{"compound": "Ag5MgSbO6", "space_group": "P-31c", "method": "DFT (r2SCAN)", "ε(0)": 12}
{"compound": "K2NaInAs2", "space_group": "Ibam", "method": "r²SCAN and r²SCAN+rVV10", "ε(0)": 12}
{"compound": "barium zinc hafnium sulfide Ba₂ZnHfS₅", "space_group": "Cmc2₁", "method": "r²SCAN and r²SCAN+rVV10", "ε(0)": 21}
{"compound": "SrNiPdO4", "space_group": "Imma", "method": "r²SCAN+U and HSE06", "ε(0)": 11}
{"compound": "pyroxene-type FeGeO₃", "method": "r²SCAN+U and HSE06", "ε(0)": 9}
{"compound": "K2ReH9", "space_group": "P-62m", "method": "DFT (r2SCAN)", "ε(0)": 7}
{"compound": "Ag3P2O7", "space_group": "Imma", "method": "PBEsol+U", "ε(0)": 10}
{"compound": "sodium strontium tantalum oxide NaSr₃TaO₆", "space_group": "R3̄c", "method": "DFT (r2SCAN)", "ε(0)": 16}